Computed values

B2GP-PLYP-D3(BJ)//ωB97X-D3(BJ) predicts that electron-impact cracking of MoF<sub>6</sub> gas to MoF<sub>5</sub>⁺ + F + 2e⁻ (remark: not checked against measurements) has a thermochemical threshold energy at 0 K of 13.74 eV.
r²SCAN-D4//ωB97X-D3(BJ) gives the gas-phase dissociative ionization e⁻ + Si(SiH3)Cl → SiCl⁺ + SiH3 + 2 e⁻ (remark: not checked against measurements) a thermochemical threshold energy at 0 K of 9.73 eV.
ωB97M-V//ωB97X-D3(BJ) predicts that the gas-phase dissociative ionization e⁻ + SiMeI3 → SiI3 + CH3⁺ + 2 e⁻ (remark: not checked against measurements) has a thermochemical threshold energy at 0 K of 13.43 eV.
ωB97M-V//ωB97X-D3(BJ) predicts that the gas-phase ion-pair formation e⁻ + Si(vinyl)3 → Si(vinyl)2⁺ + C2H3⁻ + e⁻ (remark: not checked against measurements) has a thermochemical threshold energy at 0 K of 9.86 eV.